| formula | system | method | remark | adsorption energy of the reacted state relative to the gas-phase molecule (negative if exothermic) [eV] |
|---|---|---|---|---|
| adsorption structure of CF₃COOH on bare, non-hydroxylated m-HfO₂(1̄11) | coverage 0.76 per nm², reacted: split into C2O2F3 (on Hf) and H (on O), 1 O-H bond opened | ωB97M-V//r2SCAN+rVV10 | not checked against measurements; other products may be lower | -3.21 |
| NH2 adsorbed on amorphous Ta2O5 with 4.7 OH per nm² | coverage 0.79 per nm², reacted: NH4 (with H2 from the surface, unbound) | ωB97M-V//r2SCAN+rVV10 | not checked against measurements; one small patch, and a learned potential made the glass; the surface is metastable, as it has a lower form; other products may be lower | -0.60 |
| Si2Cl6 adsorbed on GaN(0001), with OH on three in four of the top Ga atoms and H2O on the rest | coverage 0.95 per nm², reacted: split into Si2O2H2Cl4 (with H2O2 from the surface, unbound) and 2 × Cl (on Ga), 2 Si-Cl bonds opened | HSE06-D3//r2SCAN+rVV10 | not checked against measurements; the slab has an unscreened polarization field; the surface is metastable, as it has a lower form; other products may be lower | -2.39 |
| ClF₃ on the hydroxylated (111) surface of cubic bixbyite In₂O₃, 3.4 bridging OH nm⁻² | coverage 0.56 per nm², reacted: split into OFCl (with O from the surface, unbound) and 2 × F (on In), 2 Cl-F bonds opened | ωB97M-V//r2SCAN+rVV10 | not checked against measurements; other products may be lower | -3.06 |
| N₂O on unpassivated, bare Al(111) | coverage 0.91 per nm², reacted: split into N2 (unbound) and O (on Al), 1 N-O bond opened | r2SCAN+rVV10 | this method missed its lab check; other products may be lower | -5.15 |
| MoCl₅ adsorption on Si(100)-2×1 with a single F on each atom of every dimer | coverage 0.85 per nm², reacted: split into MoCl4 (on Si) and Cl (on Si), 1 Mo-Cl bond opened | r2SCAN+rVV10 | not checked against measurements; other products may be lower | -0.75 |
| GeH₄ on the clean wurtzite ZnO(101̄0) surface | coverage 0.75 per nm², reacted: split into GeH3 (on O) and H (on Zn), 1 Ge-H bond opened | rev-vdW-DF2//r2SCAN+rVV10 | not checked against measurements; other products may be lower | -0.85 |
| acetic acid adsorbed on AlN(10-10), with one NH2 on each top Al and one H on each top N | coverage 1.08 per nm², reacted: split into C2H3O2 (unbound) and H (on N), 1 O-H bond opened | HSE06-D3//r2SCAN+rVV10 | not checked against measurements; other products may be lower | -1.22 |